Task: estimate the PET-MAD-S 1.6 (machine-learned potential) result for Au1 Ga1 Te2 [I$\bar{4}$2d] (remark: without LO-TO splitting).
Answer: highest Γ-point phonon frequency 197 cm⁻¹

Task: estimate the PBEsol result for Al1 Ga2 N4 Sc1 [I$\bar{4}$] (remark: without LO-TO splitting).
Answer: highest Γ-point phonon frequency 660 cm⁻¹